HSE06 run on monoclinic RhCd2F8 (space group C2/m, #12) finished: calculated bandgap = 2.27 eV
r²SCAN run on orthorhombic Cu4YCa (space group Imm2, #44) finished: unscreened plasma energy of the conduction electrons = 4.44 eV, minimum Drude plasma frequency over polarization directions = 3.83 eV, lowest plasmon energy ħω_pl = 12.13 eV, plasmonic quality factor −ε_1/ε_2 at 633 nm = 0.70, solar-weighted absorptance of an optically thick sample = 34 %, light transmittance τ_v of a 10 nm layer = 33 %
r2SCAN+U run on BaMnAsO6 (space group P312) finished: interband ε_2 at 0.5 eV = 14, interband ε_2 at 0.75 eV = 7.4, interband ε_2 at 1 eV = 4.6, interband ε_2 at 1.25 eV = 4.7, interband ε_2 at 1.5 eV = 1.1, interband ε_2 at 2 eV = 0.18
r2SCAN+rVV10 shifted to the HSE06 gap run on triclinic LiAlI4O12 (space group P-1, #2) finished: refractive index at 589 nm in a direction 39° from the a axis = 1.98, refractive index n for 589 nm light polarised at 39° to the c axis = 2.07, refractive index n at 5° from [010] (λ = 589 nm) = 2.18